First-principles data

[PBE+D3] ZnSiN2 (R3m) (remark: without LO-TO splitting): highest Γ-point phonon frequency = 1000 cm-1